We ran GGA-PBE on the ordered Cd0.5Zn0.5Se(11-20) surface (space group No. 156) (t_film = 6.3 Å) and found that its mean NN distance is 2.484 angstrom, its film thickness measured between the outermost atomic centers is 4.675 angstrom and its separation of the closest pair of atoms is 2.404 angstrom.
We ran GGA-PBEsol on the ordered Sr0.5Ca0.5Cd2Sb2(010) surface (space group No. 12) (t_film = 9.4 Å) and found that its mean NN distance is 2.904 angstrom, its film thickness measured between the outermost atomic centers is 7.499 angstrom and its separation of the closest pair of atoms is 2.800 angstrom.
We ran GGA-PBEsol on the (010) surface plane of cadmium mercury zinc telluride CdHgZnTe3 (space group No. 44) (t_film = 6.7 Å) and found that its mean NN distance is 2.690 angstrom, its film thickness measured between the outermost atomic centers is 4.944 angstrom and its separation of the closest pair of atoms is 2.587 angstrom.
We ran DFT-LDA on the In3P2As(11-20) surface (space group No. 156) (t_film = 8.3 Å) and found that its mean NN distance is 2.518 angstrom, its film thickness measured between the outermost atomic centers is 7.004 angstrom and its separation of the closest pair of atoms is 2.492 angstrom.
We ran GGA-PBE on the (100) surface plane of tungsten ruthenium oxide WRuO4 (space group No. 65) (t_film = 6.8 Å) and found that its mean NN distance is 1.906 angstrom, its film thickness measured between the outermost atomic centers is 6.732 angstrom and its separation of the closest pair of atoms is 1.796 angstrom.
We ran GGA-PBE on a nanosheet of ordered Al0.5Ga0.5Te0.5Se0.5 and found that its mean NN distance is 2.535 angstrom, its thickness d from the bottommost to the topmost atom is 4.948 angstrom, its length of lattice vector a is 6.879 angstrom, its average distance between Al and its 4 nearest neighbours is 2.568 angstrom and its average distance between Ga and its 4 nearest neighbours is 2.589 angstrom.
When the ordered ZnSe0.5Te0.5(11-20) surface (space group No. 160) (t_film = 4.1 Å) is calculated with GGA-PBEsol, the mean NN distance is 2.423 angstrom, the film thickness measured between the outermost atomic centers is 2.777 angstrom and the separation of the closest pair of atoms is 2.369 angstrom.
When the lithium gallium sulfide(11-20) surface (space group No. 160) (t_film = 3.6 Å) is calculated with GGA-PBE, the mean NN distance is 2.354 angstrom, the film thickness measured between the outermost atomic centers is 2.291 angstrom and the separation of the closest pair of atoms is 2.309 angstrom.
We ran GGA-PBEsol on the intermetallic Li2AgAl(110) surface (space group No. 216) (t_film = 6.6 Å) and found that its mean NN distance is 2.616 angstrom, its film thickness measured between the outermost atomic centers is 4.870 angstrom and its separation of the closest pair of atoms is 2.539 angstrom.
We ran GGA-PBEsol on the intermetallic Ag2In5(001) surface (space group No. 12) (t_film = 7.1 Å) and found that its mean NN distance is 2.922 angstrom, its film thickness measured between the outermost atomic centers is 6.374 angstrom and its separation of the closest pair of atoms is 2.874 angstrom.
We ran GGA-PBE on the rock-salt barium monoxide(110) surface (t_film = 9.9 Å) and found that its mean NN distance is 2.646 angstrom, its film thickness measured between the outermost atomic centers is 7.770 angstrom and its separation of the closest pair of atoms is 2.582 angstrom.
When the (110) surface of AlTaO4 (space group I41md) (9.2 Å film) is calculated with r²SCAN, the mean NN distance is 1.868 angstrom, the film thickness measured between the outermost atomic centers is 8.793 angstrom and the separation of the closest pair of atoms is 1.841 angstrom.